DFT results

DFT-LDA gives rhombohedral K<sub>2</sub>MoCl<sub>3</sub>Br<sub>3</sub> in R3m (-2.25% uniaxial strain along [0001]) a total magnetic moment per atom of 0.22 μB per atom. DFT (r2SCAN) gives orthorhombic PbCrBO<sub>4</sub> in Pnma a total magnetic moment per atom of 0.00 μB per atom.